Calculated properties

Task: estimate the r2SCAN meta-GGA result for TiZnGaAl (Pmmm).
Answer: principal component of the electric field gradient at the aluminum site 2.47 ×10²¹ V/m², asymmetry parameter of the electric field gradient at Al 0.35, Al quadrupolar coupling magnitude 8.76 MHz and frequency of the uppermost Al NQR line 2.57 MHz

Task: estimate the r2SCAN meta-GGA result for Ra2BiCmO6 (C2/m, no. 12).
Answer: ⟨q_Bader⟩(Ra) 1.62 e, ⟨q_Bader⟩(Bi) 2.52 e, average QTAIM charge on Cm 2.10 e and ⟨q_Bader⟩(O) -1.31 e